Simulation summary

## clean (-111) face of HfO2 in the monoclinic phase, C atom (bonded to H and 2 O, and to O of the surface) of intact adsorbed HCOOH, surface concentration Γ = 0.76 nm⁻²
PBEsol ΔSCF on r2SCAN+rVV10 geometries results
remark: not checked against measurements; at best metastable, as a reacted form is lower
core-level C 1s binding-energy shift (relative to C bonded to H and 2 O in gaseous HCOOH): -1.37 eV

## bare NiSi(010), in the setting Pnma, whose b is the shortest axis versus amorphous SiO2 with 4.1 OH per nm², initial uptake of HfCl4 after the inhibitor (dimethylamino)trimethylsilane (100 Pa; a layer with a one-molecule gap in each cell wherever it stays, which leaves NiSi(010) with none), precursor at 10 Pa
transition-state theory on r2SCAN+rVV10 (no better than guessing on published processes) results
remark: this method missed its lab check on sticking probabilities; first steps on ideal surfaces, not a film's selectivity; one patch of a glass that a learned potential made; the slab has a lower form; this approach missed its lab check on selectivity; uptake on NiSi(010) may be too high; uptake on SiO2 may be too high
log10 of the uptake rate on NiSi(010) over that on SiO2 (150 °C): 1.5
log10 of the uptake rate on NiSi(010) over that on SiO2 (250 °C): 2.0

## gas-phase dissociation acac → CH3C(O)CHCO + CH3, parent molecule: the neutral radical of the acetylacetonato ligand
r2SCAN-D4//ωB97X-D3(BJ) results
remark: not checked against measurements
bond dissociation energy at 0 K: 1.12 eV

## wurtzite CdSe (P63mc), interstitial Si
HSE06 + a hydrogenic model with r2SCAN's band mass results
remark: a lower state may be missing; spin-orbit coupling matters here, and is left out; this method missed its lab check
transition level above valence band (+2/+1): 1.52 eV
transition level below conduction band (+2/+1): 0.07 eV